DFT results

Task: estimate the r²SCAN+rVV10 result for ScPdNdTe3 in P2_1/m, #11.
Answer: average Bader volume per Nd atom 20.8 Å^3, average Bader volume per Pd atom 20.1 Å^3, average Bader volume per Sc atom 11.6 Å^3 and average Bader volume per Te atom 35.5 Å^3

Task: estimate the r²SCAN result for RhPdGe in F-43m.
Answer: average Bader volume per Rh atom 17.7 Å^3, average Bader volume per Pd atom 17.3 Å^3 and average Bader volume per Ge atom 12.4 Å^3

Task: estimate the r²SCAN+rVV10 result for La5TlTe4 in I4/m, #87.
Answer: average Bader volume per Tl atom 44.5 Å^3, average Bader volume per La atom 25.0 Å^3 and average Bader volume per Te atom 43.0 Å^3

Q: What does r²SCAN give for Sn3Ni4Sb9 in Cm, #8?
A: The average Bader volume per Ni atom is 14.6 Å^3, the average Bader volume per Sn atom is 25.6 Å^3 and the average Bader volume per Sb atom is 27.3 Å^3.